Calculated properties

| formula | space group | case | functional | remark | formation energy [eV] |
|---|---|---|---|---|---|
| Y₄SbBi₃ | P2/c, No. 13 | neutral Vac(Y) center (next to 4 Bi and 2 Sb), 32-site supercell, all Δμ = 0 relative to the elemental phases | r2SCAN | - | 4.63 |
| TiAlV2C4 | P-1 | neutral Al vacancy, 32-atom cell, from the pure elements | HSE06 | doubtful: it includes the strain energy of another functional's geometry | 4.34 |
| YbRh₂Si₂ | I4/mmm, No. 139 | neutral Vac(Rh) center, 25-site supercell, all Δμ = 0 relative to the elemental phases | HSE06 | doubtful: it includes the strain energy of another functional's geometry | 3.55 |
| TaW₃S₃Se₅ | P3m1, No. 156 | neutral Vac(W) center (next to 3 S and 3 Se), 36-site supercell, all Δμ = 0 relative to the elemental phases | rev-vdW-DF2 | - | 5.02 |
| W₂IrCo | P4/mmm, No. 123 | neutral Vac(Co) center, 32-site supercell, all Δμ = 0 relative to the elemental phases | r2SCAN | - | 2.81 |
| Y₃VPd₁₂ | P4/mmm, No. 123 | neutral Va(Pd) center (site 1 of 5), 32-site supercell, all Δμ = 0 relative to the elemental phases | r2SCAN+D3(BJ) | doubtful: it includes the strain energy of another functional's geometry | 1.93 |
| SnGe₁₃ | R3m, No. 160 | neutral Vac(Ge) center (site 13 of 13), 42-atom cell, Sn-rich growth conditions | r2SCAN | - | 1.10 |
| ordered ScGa₂.₅Al₀.₅ | Pbam, No. 55 | neutral Ga(Al) center, 32-site supercell, all Δμ = 0 relative to the elemental phases | HSE06 | doubtful: it includes the strain energy of another functional's geometry | -0.01 |
| AuInTe₂ | Pbcn, No. 60 | neutral Liᵢ center, 32-site supercell, all Δμ = 0 relative to the elemental phases | MACE-MPA-0+D3(BJ) (machine-learned potential) | - | -1.15 |
| Ga₂MnWO₈ | Cmmm, No. 65 | neutral Oᵢ center, 24-site supercell, all Δμ = 0 relative to the elemental phases | r2SCAN+rVV10 | doubtful: it includes the strain energy of another functional's geometry | 2.13 |
| LaGaSe₂ | Pmc2₁, No. 26 | neutral Vac(La) center, 32-site supercell, all Δμ = 0 relative to the elemental phases | HSE06 | doubtful: it includes the strain energy of another functional's geometry | 6.34 |
| Cu₃SbTe₄ | I4̄2m, No. 121 | neutral Cu(Sb) center, 40-site supercell, all Δμ = 0 relative to the elemental phases | r2SCAN | - | 0.24 |
| Pd₂AuZn₃ | P4/mmm, No. 123 | neutral Zn(Pd) center, 24-site supercell, all Δμ = 0 relative to the elemental phases | HSE06 | doubtful: it includes the strain energy of another functional's geometry | 1.46 |
| In₅GaNAs₅ | P1, No. 1 | neutral Vac(In) center (site 3 of 5), 24-site supercell, all Δμ = 0 relative to the elemental phases | r2SCAN | doubtful | 3.43 |
| ordered Sn₀.₅Ge₀.₅S₀.₇₅Se₁.₂₅ | P3m1, No. 156 | neutral Sn(Ge) center (next to 6 Se), 36-site supercell, all Δμ = 0 relative to the elemental phases | r2SCAN+D3(BJ) | - | -0.75 |
| Ba₂TiRuO₆ | P4/mmm, No. 123 | neutral Ti(Ru) center, 40-site supercell, all Δμ = 0 relative to the elemental phases | optB88-vdW | doubtful: it includes the strain energy of another functional's geometry | -6.78 |
| KAg₂VO₄ | I4̄2m, No. 121 | neutral Va(V) center, 32-site supercell, all Δμ = 0 relative to the elemental phases | r2SCAN | - | 14.08 |
| Y₈Ge₃SbTe₄ | R3̄m, No. 166 | neutral Nᵢ center, 32-site supercell, all Δμ = 0 relative to the elemental phases | HSE06 | doubtful: it includes the strain energy of another functional's geometry | -0.22 |
| ZrSc₃N₄ | Pm3̄m, No. 221 | neutral Vac(N) center (next to 4 Sc and 2 Zr), 32-site supercell, all Δμ = 0 relative to the elemental phases | rev-vdW-DF2 | doubtful: it includes the strain energy of another functional's geometry | 4.27 |
| PbSnSe₂ | P1̄, No. 2 | neutral Pb(Sn) center (site 1 of 2), 24-site supercell, all Δμ = 0 relative to the elemental phases | LDA | - | -0.24 |
| Rh₂CoAl₄ | P4/mmm, No. 123 | neutral Rh(Co) center, 28-site supercell, all Δμ = 0 relative to the elemental phases | r2SCAN+rVV10 | doubtful: it includes the strain energy of another functional's geometry | -1.27 |
| LiZrPtGa | F4̄3m, No. 216 | neutral Ga(Zr) center, 32-site supercell, all Δμ = 0 relative to the elemental phases | r2SCAN | - | 2.06 |
| Sc2I3 | C2/m | neutral Sc vacancy (4-fold site), 30-atom cell, Sc-rich | MACE-MPA-0+D3(BJ) (machine-learned potential) | - | 1.97 |
| Au5In8Sb2 | Cm | neutral In vacancy (site 4 of 8), 45-atom cell, from the pure elements | rev-vdW-DF2 | doubtful: it includes the strain energy of another functional's geometry | 0.12 |
| Ti₄Si₂CN | P3̄m1, No. 164 | neutral Vac(N) center, 32-site supercell, all Δμ = 0 relative to the elemental phases | PBEsol | doubtful | 4.49 |
| CaYPd₆ | P6̄m2, No. 187 | neutral Vac(Pd) center (site 2 of 2), 24-site supercell, all Δμ = 0 relative to the elemental phases | SCAN+rVV10 | doubtful: it includes the strain energy of another functional's geometry | 1.15 |
| CdHg₃Zn₂S₆ | Cm, No. 8 | neutral Vac(Hg) center (site 1 of 3), 36-site supercell, all Δμ = 0 relative to the elemental phases | TM | doubtful: it includes the strain energy of another functional's geometry | 2.05 |
| ordered W₀.₆₈₇₅Mo₀.₃₁₂₅ | Pm, No. 6 | neutral Vac(W) center (site 3 of 8), 32-atom cell, W-rich growth conditions | BEEF-vdW | doubtful: it includes the strain energy of another functional's geometry | 3.30 |
| SrAl₂As₂ | R3̄m, No. 166 | neutral Alᵢ center, 35-site supercell, all Δμ = 0 relative to the elemental phases | LAK | doubtful: it includes the strain energy of another functional's geometry | 2.91 |
| SrMg₂YAu₄ | R3̄m, No. 166 | neutral Au(Mg) center, 32-site supercell, all Δμ = 0 relative to the elemental phases | PBEsol | - | 0.29 |
| Al4PAs3 | I-42m | neutral Al-on-P antisite, 64-atom cell, from the pure elements | r2SCAN+rVV10 | - | 4.63 |
| CdGa5Al5O16 | Cm | neutral O vacancy (site 8 of 12), 27-atom cell, from the pure elements | vdW-DF-cx | doubtful: it includes the strain energy of another functional's geometry | 5.23 |